Calculations on a sheet of MnSeTe (two monolayers in the same orientation, selenium above manganese) with HSE03 yield a net moment of 1.05 μB/atom.
With AM05, we obtain for In4CuNiCo2 [Pmm2] a net moment of 0.07 μB/atom.
With DFT-PBEsol, we obtain for Ag2Zn2FeHf [Imm2] (periodic 1/1 multilayer) a net moment of 0.29 μB/atom.
With MGGAC, we obtain for Cr2As [Fm-3m] (remark: not the ground state) a net moment of 2.15 μB/atom.
Calculations on RuFeSrBaO6 [R-3m] (periodic 2/2 multilayer) with DFT-HSE06 yield a net moment of 0.80 μB/atom.
With DFT-r2SCAN, we obtain for Ni3PdCo2 [P3m1] a net moment of 1.03 μB/atom.
With DFT-r2SCAN, we obtain for PbSnCo2Mn2Zr2 [Pmn21] (periodic 2/2 multilayer) (remark: doubtful: the cells may be in different spin or electronic states, so their differences needn't come from the stated change) a net moment of 1.13 μB/atom.
Calculations on MnRb2Br2Cl2 [I4/mmm] (periodic 1/1 multilayer) with DD-r2SCANH (remark: not the ground state) yield a net moment of 0.71 μB/atom.